Calculated properties

Within r2SCAN+rVV10, Pnma MoO3(100) on top of P42/ncm AuBr(001) is found to have a W_sep of 0.195 J/m², a shortest nearest-neighbour distance across the interface of 3.00 Å and an interfacial dipole energy of 1.65 eV.
Within r2SCAN+rVV10, P-3m1 CaMg2As2(0001) on top of C2/c GdNbO4(010) is found to have a W_sep of 0.745 J/m², a shortest nearest-neighbour distance across the interface of 2.05 Å and an interfacial dipole energy of 0.223 eV.
Within r2SCAN+rVV10, Fm-3m Li3Sb(110) on top of F-43m ZnS(110) is found to have a W_sep of 0.661 J/m², a shortest nearest-neighbour distance across the interface of 2.52 Å and an interfacial dipole energy of -0.392 eV.
Fm-3m Au(110) on top of Pn-3m Ag2O(110), coincidence cell 2 was studied in r2SCAN+rVV10, where its shortest nearest-neighbour distance across the interface equals 2.58 Å and its interfacial dipole energy equals 0.318 eV.
the interface between TiN(001) and SrHfO3(001) was studied in r2SCAN+rVV10 with HSE06 band edges, where its n-type Schottky barrier equals 1.31 eV.
Within r2SCAN+rVV10, P4/nmm SrHBr(001) on top of Pm-3m BaZrO3(100) is found to have a W_sep of 0.522 J/m², a shortest nearest-neighbour distance across the interface of 2.98 Å and an interfacial dipole energy of -0.435 eV.
monolayer SnSe supported on Zn(10-10) was studied in r2SCAN+rVV10, where its vacuum-level shift ΔE_vac upon sheet adsorption equals -0.204 eV.
Within r2SCAN+rVV10 with HSE06 band edges, Pm-3m BaZrO3(100) with a Fm-3m CaO(100) overlayer is found to have a VBO (film relative to the substrate) of 0.391 eV and a CBO (film relative to the substrate) of 1.02 eV.
Within r2SCAN, Sr2CaMoO6 (space group P21/c, #14) is found to have a shear elastic modulus of 63 GPa and an elastic modulus of 162 GPa.
Within r2SCAN+rVV10 with HSE06 band edges, Fm-3m Al(100) on Pnnm RuAs2(101) (remark: this method failed a lab check: a barrier's change between two metals on one substrate) is found to have an n-type Schottky barrier of 0.250 eV and a p-type Schottky barrier of 0.748 eV.
Within r2SCAN+rVV10 with HSE06 band edges, a bilayer with WTeS on top of TiNBr is found to have a CBO (top layer relative to the bottom layer) of 0.966 eV.
In0.1875Ga0.8125As/In0.5625Ga0.4375As on InP(001) was studied in HSE06 + spin-orbit coupling, where its CBO (second layer relative to the first layer) equals -0.116 eV, its VBO (first layer relative to the second layer) equals 0.0907 eV, its calculated energy gap of the first layer equals 0.626 eV and its calculated energy gap of the second layer equals 0.601 eV.